Relaxed structures from a DFT study of amorphous Ru45Al30N25; melt-quenched

They can include metastable forms, forms that only their symmetry keeps from distorting, and reference structures, such as a clean host or a free molecule. Many lattices were held, and may come from another functional. Learned potentials proposed many of the starting structures, and made any amorphous part.

A cell of the glass (42 Al, 35 N and 63 Ru atoms), relaxed in PBEsol with its volume free:
140
Lattice="12.0781 0 0 0 12.0781 0 0 0 12.0781" pbc="T T T"
Ru 7.742 0.956 0.207
Ru 5.791 11.282 0.339
Al 6.729 6.871 0.368
Al 3.388 11.543 0.411
N 11.201 7.668 0.48
Al 0.71 11.811 0.474
Ru 10.042 3.042 0.575
N 2.927 8.056 0.559
Al 4.616 8.87 0.622
Ru 10.09 0.452 0.935
Al 0.826 3.697 0.949
N 11.292 4.629 0.853
N 2.252 4.988 0.925
Al 3.195 1.973 1.106
N 8.574 9.215 1.191
Al 5.993 3.674 1.264
Al 8.492 5.126 1.373
N 6.572 5.396 1.445
Al 2.55 6.693 1.702
Ru 2.293 9.779 1.665
N 5.847 8.016 1.8
N 4.367 3.101 1.879
N 1.582 2.357 2.128
Al 7.038 9.327 2.232
N 6.391 11.055 2.225
Ru 6.241 0.972 2.347
Ru 11.769 1.69 2.296
Ru 8.696 2.18 2.432
Al 3.252 4.425 2.368
Al 11.5 7.479 2.36
Ru 2.047 0.328 2.553
Al 9.529 9.778 2.645
Ru 11.977 10.936 2.631
N 10.022 11.532 2.594
N 6.894 2.811 2.739
Ru 10.514 4.173 2.812
Ru 4.439 11.175 2.771
Al 5.794 6.402 2.872
N 1.111 6.928 2.877
N 3.951 6.125 2.962
N 11.015 8.986 3.302
N 10.564 6.085 3.388
Ru 4.305 8.782 3.426
Ru 4.279 1.862 3.627
Al 0.68 5.338 3.753
Al 7.65 11.743 3.823
N 2.191 4.359 3.898
N 8.057 9.641 3.899
Ru 9.926 0.786 4.069
Al 1.713 2.6 4.05
Ru 8.699 5.849 4.081
Al 2.081 7.878 4.135
Ru 2.21 10.392 4.124
N 6.733 5.478 4.224
Al 6.426 3.665 4.384
Ru 0.406 0.26 4.625
N 5.717 7.948 4.597
N 4.619 3.627 4.718
Al 3.668 5.268 4.715
Al 9.03 8.176 4.812
Ru 9.073 3.275 4.939
Al 11.789 9.522 4.928
Ru 11.504 2.622 4.978
Ru 5.564 0.257 5.099
Ru 2.945 0.545 5.18
Ru 10.827 5.146 5.223
Al 6.493 9.594 5.196
N 0.442 5.943 5.702
Al 6.611 6.65 5.675
Ru 8.983 10.839 5.733
Ru 4.115 7.81 5.847
N 7.241 2.902 5.947
Ru 4.069 10.313 5.878
N 10.192 9.006 6.047
Ru 8.219 1.159 6.23
Al 3.981 2.678 6.177
Ru 10.79 0.421 6.425
Ru 1.786 8.849 6.387
Ru 2.16 6.244 6.492
Al 9.071 6.131 6.698
Ru 1.072 11.159 6.737
Al 1.27 1.776 6.759
Ru 11.671 7.335 6.854
Ru 0.642 4.211 7.004
Al 10.362 2.946 7.21
Ru 6.702 11.169 7.156
Ru 8.287 8.858 7.269
Ru 4.262 0.164 7.376
Ru 6.059 1.958 7.412
Ru 8.053 3.787 7.509
Ru 4.744 6.021 7.451
Al 10.954 10.005 7.509
Al 5.663 8.779 7.847
Ru 7.103 6.366 8.2
Ru 8.971 11.376 8.192
Ru 2.942 4.56 8.286
Ru 10.787 5.181 8.305
Ru 3.1 7.669 8.324
Ru 3.302 10.099 8.365
Ru 1.945 0.202 8.748
Ru 11.302 1.123 8.651
Ru 3.535 2.232 8.663
Al 8.29 1.628 8.769
Ru 0.827 9.084 8.769
Al 0.899 6.376 8.918
Ru 9.79 7.523 8.878
N 5.399 2.596 9.114
N 7.347 4.658 9.141
Ru 1.045 2.737 9.255
N 11.21 8.503 9.721
Ru 7.347 8.42 9.768
Ru 7.078 11.125 9.831
Ru 10.149 3.165 9.898
Al 5.637 4.311 9.898
Ru 4.811 6.785 9.922
Ru 9.689 9.795 10.017
Ru 4.25 11.799 9.99
N 3.863 5.054 10.103
Al 11.828 11.367 10.114
Ru 8.764 5.563 10.158
N 10.638 5.079 10.253
Ru 4.959 9.452 10.303
Ru 9.571 0.458 10.498
N 6.078 0.354 10.842
N 1.151 6.321 10.785
Ru 1.943 10.478 10.775
Al 5.069 1.955 10.914
Al 2.371 7.867 10.855
Ru 2.408 1.346 11.011
Al 2.298 4.86 11.131
N 5.94 7.857 11.079
N 1.341 3.102 11.207
Al 8.003 3.2 11.194
Ru 11.828 1.742 11.31
N 6.145 3.368 11.517
Al 11.946 9.082 11.515
Al 11.584 6.01 11.675
Al 9.404 8.063 12.044
Al 8.422 10.601 12
N 8.547 6.44 12.074

A cell of the glass (42 Al, 35 N and 63 Ru atoms), relaxed in PBEsol with its volume free:
140
Lattice="12.0726 0 0 0 12.0726 0 0 0 12.0726" pbc="T T T"
Ru 7.731 0.951 0.185
Ru 5.781 11.293 0.335
Al 6.719 6.878 0.369
Al 3.384 11.547 0.42
N 11.184 7.662 0.512
Al 0.718 11.812 0.468
Ru 10.035 3.044 0.568
N 2.911 8.051 0.562
Al 4.589 8.884 0.623
Ru 10.083 0.449 0.916
N 11.285 4.627 0.86
N 2.247 4.986 0.932
Al 0.824 3.695 0.952
Al 3.191 1.974 1.112
N 8.538 9.207 1.149
Al 5.987 3.69 1.266
Al 8.48 5.136 1.392
N 6.562 5.413 1.464
Ru 2.261 9.778 1.649
Al 2.537 6.692 1.712
N 5.825 8.024 1.788
N 4.365 3.102 1.882
N 1.575 2.35 2.129
Al 7.024 9.325 2.228
N 6.388 11.058 2.219
Ru 6.239 0.982 2.345
Ru 11.752 1.686 2.292
Ru 8.69 2.172 2.42
Al 3.25 4.425 2.374
Al 11.473 7.449 2.379
Ru 2.039 0.324 2.561
Al 9.516 9.796 2.569
Ru 11.968 10.927 2.622
N 10.026 11.536 2.58
N 6.894 2.822 2.737
Ru 10.506 4.143 2.822
Ru 4.435 11.177 2.779
Al 5.787 6.426 2.897
N 1.096 6.924 2.891
N 3.943 6.125 2.971
N 10.567 6.041 3.406
Ru 4.288 8.779 3.415
N 10.837 8.857 3.404
Ru 4.274 1.86 3.623
Al 0.668 5.326 3.766
Al 7.646 11.717 3.809
N 2.186 4.354 3.903
N 8.072 9.631 3.874
Al 1.717 2.591 4.049
Ru 9.925 0.775 4.063
Ru 8.693 5.836 4.088
Ru 2.199 10.366 4.119
N 6.742 5.494 4.245
Al 2.077 7.85 4.158
Al 6.427 3.676 4.387
Ru 0.412 0.257 4.638
N 5.707 7.934 4.567
Al 9.297 8.187 4.626
N 4.62 3.628 4.717
Al 3.661 5.263 4.722
Ru 9.069 3.241 4.926
Al 11.794 9.559 4.912
Ru 11.505 2.609 4.981
Ru 5.57 0.249 5.09
Ru 2.951 0.518 5.173
Ru 10.812 5.119 5.247
Al 6.545 9.541 5.184
N 0.433 5.936 5.714
Al 6.618 6.68 5.696
Ru 8.986 10.815 5.723
Ru 4.11 7.799 5.838
N 7.244 2.895 5.94
Ru 4.082 10.297 5.866
N 10.19 8.978 6.09
Ru 8.213 1.142 6.219
Al 3.977 2.658 6.161
Ru 10.779 0.418 6.422
Ru 1.771 8.838 6.399
Ru 2.155 6.229 6.501
Al 9.076 6.198 6.685
Ru 1.088 11.15 6.745
Al 1.277 1.768 6.754
Ru 11.649 7.346 6.833
Ru 0.649 4.202 7.026
Ru 6.7 11.143 7.135
Al 10.365 2.944 7.214
Ru 8.275 8.836 7.233
Ru 4.272 0.153 7.369
Ru 6.058 1.965 7.404
Ru 8.063 3.79 7.493
Ru 4.744 6.018 7.456
Al 10.957 10.027 7.502
Al 5.644 8.772 7.834
Ru 7.116 6.373 8.22
Ru 8.958 11.367 8.18
Ru 2.944 4.574 8.311
Ru 10.771 5.19 8.293
Ru 3.087 7.665 8.321
Ru 3.292 10.093 8.359
Ru 11.302 1.12 8.642
Ru 3.531 2.236 8.647
Ru 1.948 0.206 8.749
Al 8.268 1.627 8.765
Ru 0.79 9.079 8.79
Al 0.871 6.385 8.93
Ru 9.772 7.525 8.879
N 5.393 2.617 9.098
N 7.371 4.652 9.136
Ru 1.049 2.735 9.25
Ru 7.354 8.48 9.741
N 11.226 8.414 9.79
Ru 7.071 11.154 9.824
Ru 10.146 3.165 9.888
Al 5.644 4.334 9.881
Ru 4.818 6.795 9.913
Ru 9.746 9.781 9.999
Ru 4.244 11.803 9.981
N 3.864 5.069 10.115
Al 11.838 11.362 10.111
N 10.653 5.076 10.244
Ru 8.778 5.553 10.166
Ru 4.956 9.455 10.309
Ru 9.574 0.469 10.48
N 6.056 0.38 10.836
N 1.147 6.32 10.792
Ru 1.963 10.472 10.77
Al 5.053 1.985 10.903
Al 2.361 7.862 10.85
Ru 2.412 1.351 11.01
N 5.977 7.86 11.043
Al 2.295 4.863 11.132
N 1.343 3.106 11.2
Al 7.992 3.207 11.192
Ru 11.828 1.745 11.304
N 6.134 3.395 11.509
Al 11.94 9.084 11.553
Al 11.576 6.014 11.68
Al 8.408 10.584 11.944
Al 9.399 8.053 12.015
N 8.538 6.43 12.067

A cell of the glass (42 Al, 35 N and 63 Ru atoms), relaxed in PBEsol with its volume free:
140
Lattice="12.0878 0 0 0 12.0878 0 0 0 12.0878" pbc="T T T"
N 7.417 4.465 0.021
Al 8.419 1.235 0.148
Al 3.982 3.692 0.139
Ru 3.113 10.736 0.208
Al 9.267 4.292 0.274
Ru 11.495 6.821 0.639
Al 0.941 9.069 0.59
Ru 6.044 12.009 0.677
Ru 3.7 1.209 0.82
Al 6.356 6.022 0.767
Ru 0.195 11.455 0.809
N 5.681 1.906 0.953
Ru 1.195 2.006 1.015
N 9.635 2.51 1.016
Ru 5.415 9.408 1.092
N 5.049 4.703 1.448
N 10.047 5.571 1.406
Al 6.544 3.509 1.457
Ru 1.56 4.579 1.462
Al 8.878 7.008 1.459
Ru 8.713 11.281 1.504
Al 10.398 9.223 1.572
N 6.924 10.534 1.654
Al 10.926 1.317 2.039
Ru 3.601 6.31 2.01
Ru 3.102 8.808 2.038
N 7.288 6.497 2.298
Ru 1.272 6.999 2.321
Ru 4.121 11.213 2.472
N 9.008 8.48 2.727
Al 1.643 0.182 2.754
Al 7.079 8.263 2.837
Ru 5.109 1.478 2.876
Al 9.548 3.354 2.942
N 7.714 3.656 2.88
Ru 11.336 5.384 2.904
Ru 2.73 2.686 3.008
Ru 11.024 11.19 3.095
Ru 0.253 3.192 3.175
Ru 0.688 9.429 3.152
Al 4.581 4.389 3.312
Ru 6.595 11.516 3.344
Ru 8.962 0.686 3.718
Al 7.522 5.369 3.742
Ru 5.041 9.084 3.828
Al 7.091 2.288 4.033
Ru 2.067 5.015 4.025
Ru 8.835 10.244 4.036
Al 9.845 7.511 4.103
Ru 2.784 10.258 4.201
N 4.339 2.444 4.344
Ru 2.902 7.492 4.28
N 5.848 5.043 4.501
Ru 0.163 7.201 4.532
Ru 3.238 0.757 4.713
Ru 10.866 2.198 4.842
N 8.553 6.487 4.976
Al 5.241 6.801 4.96
Ru 0.69 11.75 5.14
Ru 11.088 9.511 5.153
Ru 9.647 4.665 5.257
Ru 1.395 2.486 5.374
Ru 0.008 4.7 5.477
Al 6.824 9.416 5.481
Ru 4.91 11.153 5.473
Ru 10.232 11.893 5.543
Al 3.649 3.471 5.786
Al 1.337 9.174 5.834
Ru 7.579 11.985 5.893
Ru 8.586 2.258 6.035
N 7.988 4.109 6.302
Al 6.199 4.716 6.35
Ru 3.748 8.854 6.283
N 1.657 0.841 6.456
Ru 1.476 6.687 6.532
Al 8.953 7.208 6.644
N 5.714 6.486 6.773
Al 9.252 9.879 6.808
Ru 3.638 5.876 6.879
Ru 2.622 11.207 6.859
N 7.716 8.745 7.003
N 6.19 10.95 6.95
Ru 11.902 1.119 7.223
Ru 10.702 3.253 7.175
N 4.796 3.855 7.182
Ru 11.497 8.214 7.276
N 7.849 1.159 7.454
Al 1.586 4.003 7.513
Al 11.499 5.648 7.72
Al 11.948 10.713 7.787
Ru 9.58 0.236 7.93
Ru 8.905 4.791 7.929
Al 6.654 7.444 7.972
Ru 4.796 11.818 8.041
Ru 1.67 8.921 8.278
N 8.265 6.631 8.399
Al 6.901 10.023 8.395
Al 2.006 1.08 8.543
N 10.627 1.815 8.668
Al 4.039 8.127 8.727
N 2.566 2.85 8.757
Al 4.444 3.044 8.831
N 3.79 6.229 8.903
Ru 10.037 7.257 9.032
N 0.685 4.819 9.14
N 5.84 8.653 9.137
Al 7.173 0.856 9.244
N 5.314 1.342 9.164
N 7.534 4.292 9.212
Al 1.897 6.407 9.168
Ru 9.915 10.254 9.329
Ru 2.886 10.894 9.377
N 7.933 11.193 9.415
Al 9.389 2.977 9.635
Ru 11.537 0.637 10.042
Al 1.609 3.528 10.219
Ru 7.949 5.906 10.221
N 10.699 8.718 10.152
Al 4.9 5.74 10.28
Ru 0.536 10.37 10.312
Al 11.358 5.424 10.372
N 7.998 1.976 10.531
N 4.946 3.871 10.53
Ru 0.236 7.809 10.542
Al 4.463 0.485 10.649
Ru 5.035 10.04 10.582
Al 6.76 3.419 10.67
Ru 2.608 8.742 10.734
N 10.403 3.927 10.917
Ru 1.789 0.404 11.035
N 0.704 2.08 10.994
Ru 6.504 7.92 11.023
Al 7.543 10.491 11.194
Ru 9.234 8.58 11.382
Al 10.263 11.175 11.623
N 2.321 4.498 11.685
Al 11.142 2.485 11.838
Ru 2.057 6.441 11.874
N 8.024 7.083 11.858
Ru 4.28 7.6 12

A cell of the glass (42 Al, 35 N and 63 Ru atoms), relaxed in PBEsol with its volume free:
140
Lattice="12.079 0 0 0 12.079 0 0 0 12.079" pbc="T T T"
Al 1.243 0.199 0.1
Ru 10.911 10.221 0.306
Al 1.253 4.951 0.399
N 3.845 8.934 0.602
N 3.376 0.961 0.846
Al 3.859 5.322 0.766
N 11.457 2.146 0.944
N 2.703 3.843 0.915
Ru 3.627 11.007 0.925
Ru 7.765 1.445 1.047
Ru 11.908 8.179 1.043
Al 2.424 7.785 1.059
N 9.115 10.229 1.212
Ru 5.182 1.058 1.535
Al 8.539 3.781 1.456
Ru 10.551 6.152 1.508
Ru 6.059 5.859 1.612
Al 7.433 9.672 1.717
N 0.17 4.932 1.883
Ru 11.831 0.591 2.112
Al 8.253 6.885 2.094
Al 4.879 8.545 2.106
N 6.695 7.958 2.156
Al 9.439 11.763 2.232
Ru 6.123 3.22 2.347
Al 11.415 3.368 2.375
Ru 2.679 0.778 2.676
Al 2.712 3.387 2.703
Al 0.094 10.325 2.669
N 8.683 1.293 2.825
N 9.712 4.108 2.933
Ru 5.122 11.032 2.956
Al 10.478 7.938 3.193
Ru 0.987 8.226 3.239
N 7.097 10.814 3.182
Ru 3.478 6.683 3.26
Al 0.896 5.708 3.408
Ru 6.912 0.797 3.586
Ru 2.657 10.415 3.641
N 10.747 11.29 3.554
N 1.188 11.853 3.582
N 11.408 1.989 3.687
Ru 7.867 4.913 3.682
Ru 5.086 4.78 3.845
Ru 6.144 7.068 3.964
N 2.754 8.405 3.995
N 8.985 8.777 3.971
Al 9.513 2.491 4.074
Al 4.471 1.896 4.162
Ru 10.387 5.57 4.285
Al 7.22 9.473 4.498
Ru 1.042 2.712 4.69
Ru 4.47 8.921 4.729
Al 11.685 0.417 4.752
Al 9.877 10.226 4.803
Ru 2.79 4.675 4.925
Ru 6.687 3.047 5.04
Al 8.619 7.096 5.087
Al 2.232 0.342 5.251
Ru 4.567 11.548 5.349
N 6.459 0.244 5.507
Ru 2.147 7.188 5.485
Al 11.832 7.905 5.59
Ru 0.229 5.191 5.815
Ru 6.574 5.423 5.844
N 8.939 11.539 5.754
Ru 8.202 1.282 5.931
Ru 8.858 4.051 6.095
N 10.727 9.338 6.147
Al 4.599 6.933 6.213
Ru 4.597 3.839 6.288
N 0.79 3.497 6.466
Ru 6.847 8.206 6.559
Ru 2.382 10.141 6.633
Ru 7.264 11.014 6.745
Ru 5.612 1.429 6.858
Ru 11.115 2.748 6.908
N 1.103 8.536 6.916
Al 2.427 2.545 6.955
Ru 10.33 6.165 7.001
Al 4.766 9.746 7.024
Ru 10.19 0.254 7.081
Ru 0.645 0.415 7.106
Al 9.467 8.539 7.276
Al 2.722 5.506 7.397
Al 11.884 10.096 7.409
Ru 6.766 3.559 7.632
Ru 3.465 0.158 7.724
Al 7.697 6.235 7.885
N 6.407 9.718 8.014
Ru 5.154 5.587 8.233
Al 8.289 1.721 8.412
Al 0.688 7.509 8.446
Ru 9.677 4.128 8.578
N 10.836 7.391 8.564
N 11.44 3.288 8.749
N 2.298 3.104 8.795
N 1.557 5.883 8.79
Ru 5.409 8.071 8.947
Ru 9.181 11.191 8.882
Al 4.121 3.515 9.005
Al 3.168 9.277 9.006
Ru 7.849 8.993 9.073
N 4.772 0.436 9.158
Ru 1.427 11.089 9.152
Al 1.647 1.411 9.33
Al 0.881 4.266 9.275
Ru 6.411 11.449 9.286
Ru 10.56 1.664 9.427
Ru 9.286 6.583 9.628
Ru 10.443 9.058 9.63
Ru 5.999 1.914 9.704
N 4.292 6.606 9.723
Ru 7.437 4.48 9.77
N 1.753 8.339 9.811
Al 2.507 6.691 10.233
Ru 11.284 11.414 10.178
Ru 3.851 11.309 10.358
Ru 8.149 0.645 10.711
N 4.576 3.057 10.771
Ru 5.735 5.942 10.865
N 0.25 4.408 11.034
N 1.55 1.737 11.136
Ru 8.882 3.031 11.112
Al 10.54 4.979 11.095
Ru 7.214 7.841 11.141
Al 0.969 9.392 11.126
Al 4.947 9.212 11.198
Al 11.993 2.603 11.308
Ru 8.589 10.222 11.288
N 2.156 10.874 11.323
N 6.395 1.32 11.606
Al 3.123 2.473 11.839
Al 9.712 7.802 11.808
Ru 6.234 3.588 11.855
Ru 6.126 11.468 11.924
Ru 10.334 0.801 12.002
Ru 8.205 5.612 11.97
N 2.432 6.308 12.008
N 6.757 9.562 12.002
